optPBE-vdW predicts that Ta4MoRuC2N4 [Cm] (+1.5% biaxial strain in the (001) plane) (remark: doubtful: the cells may differ in a second way, such as a distortion that only some of them made, so their differences needn't come from the stated change) has a density of states within about 0.4 eV of the Fermi level of 0.459 states/eV per atom, an energy relative to the unstrained cell of 6.133 meV/atom and a mean in-plane stress, positive in tension of 4.143 GPa.
AM05 gives tetragonal HfCo4Ge3 [I4/mmm, tetragonal] a density of states within about 0.2 eV of the Fermi level of 0.607 states/eV per atom, a spin polarisation near the Fermi level of -3.63 % and a largest spin moment on one atom of 0.424 μB.
LDA predicts that UMn2Ge2 [I4/mmm] has a spin polarisation near the Fermi level of 47.43 % and a largest spin moment on one atom of 1.700 μB.
r²SCAN predicts that rhombohedral InFeB2O6 [R-3, rhombohedral] (moments aligned in the same direction) has a largest spin moment on one atom of 4.155 μB.
SG4 gives tetragonal CdMgTiSe4 [I-4, tetragonal] a hole mass (harmonic mean over directions) of 0.952 m_e.
r²SCAN gives YbScRh2Te2 [P-4m2] (+0.5% biaxial strain in the (001) plane) a volume of 21.7 Å³ per atom.
HSE06 predicts that tetragonal LaAg2Pb2 [I4/mmm, tetragonal] has a calculated band gap of 0.00 eV.
PBEsol gives rhombohedral CaCu2Ga [R-3m, rhombohedral] (constrained to the CaCu2Al lattice) a bulk modulus of 58 GPa.
HSE06+D3(BJ) gives C7H3IN4 [P21] a calculated smallest direct gap of 3.636 eV and a hole mass (harmonic mean over directions) of 1.757 m_e.
HSE06 gives orthorhombic Pb2Cd2S3Se [Pmm2, orthorhombic] a formation energy of -0.51 eV per atom.
r2SCAN+D3(BJ) gives triclinic C26H26Br2N2Te3 [P-1, triclinic] a bulk modulus of 11 GPa.
PET-OMat-S (machine-learned potential) gives tetragonal V4Co5Sb5 [I-4, tetragonal] a bulk modulus of 123 GPa.
r²SCAN gives rhombohedral In4AlP4Sb [R3m, rhombohedral] (+0.5% [0001] uniaxial strain) a mean transverse strain of -0.099 %.
MS0 predicts that rhombohedral Sr6MoW3O18 [R3, rhombohedral] has a calculated smallest direct gap of 3.499 eV.
r²SCAN gives AlB2-type TaB2 [P6/mmm] (-1% uniaxial strain along [0001]) a calculated band gap of 0.00 eV. Experimentally, unstrained TaB2 (P6/mmm) has a band gap of 0 eV (metallic, no gap).
r²SCAN gives KCaHf2O6 [Cmmm] a density of states within about 0.2 eV of the Fermi level of 0.656 states/eV per atom.
HSE06 predicts that orthorhombic InGaAsSb [Pmmn, orthorhombic] (remark: doubtful) has a density of states within about 0.2 eV of the Fermi level of 0.286 states/eV per atom.
LDA predicts that rhombohedral YSc2Al2N5 [R3m, rhombohedral] (-2% biaxial strain parallel to (0001)) (remark: doubtful: the gap is so narrow that the bands may be crossed or inverted) has a calculated smallest direct gap of 0.801 eV.
HSEsol predicts that tetragonal Cu2CoSnSe4 [I-42m, tetragonal] has a magnetic moment of 0.37 μB per atom.
PBEsol predicts that Ta4RhAl [I422] has a bulk modulus of 212 GPa.
r²SCAN predicts that perovskite-type Mn4C (+1.2% [001] uniaxial strain) (remark: doubtful) has an energy relative to the unstrained cell of 0.191 meV/atom and a uniaxial stress, positive in tension of 0.256 GPa.
PET-MAD-S 1.6 (machine-learned potential) predicts that monoclinic RaN2 [C2/c, monoclinic] (-0.75% biaxial strain parallel to (010)) has a volume of 20.4 Å³ per atom.
PBEsol predicts that monoclinic Ti2TaW6 [C2/m, monoclinic] has a formation energy of -0.08 eV per atom.
HSE06 predicts that tetragonal PtO [P4_2/m, tetragonal] (remark: doubtful) has a calculated smallest direct gap of 0.538 eV.
LDA gives C7H6N4S3 [P-1] (remark: doubtful: it includes the strain energy of another functional's geometry) a formation energy of 0.02 eV per atom.
PBEsol gives orthorhombic Fe12GaGe3 [Imm2, orthorhombic] (ferromagnetic order) a formation energy of -0.14 eV per atom.
r2SCAN+SOC predicts that half-Heusler UPtSn has a density of states within about 0.2 eV of the Fermi level of 1.780 states/eV per atom, a largest spin moment on one atom of 1.927 μB and a largest orbital moment on one atom, in size of 1.701 μB.
MEAM (force field) predicts that Co3Ni [R-3m] (-3% biaxial strain in the (0001) plane) has an energy relative to the unstrained cell of 25.92 meV/atom and a mean in-plane stress, positive in tension of -13.37 GPa.
r2SCAN+rVV10 predicts that CrBO4 [I-4] has a formation energy of -2.05 eV per atom.
HSE06 gives rhombohedral In5Al3N4Sb4 [R3m, rhombohedral] a density of states within about 0.4 eV of the Fermi level of 0.268 states/eV per atom.
GFN1-xTB (tight binding) gives rhombohedral Ga3Al2P4As [R3m, rhombohedral] a volume of 22.2 Å³ per atom.
MACE-MPA-0 (machine-learned potential) gives a 2D form of Sn2NbS6 a formation energy of -0.54 eV per atom.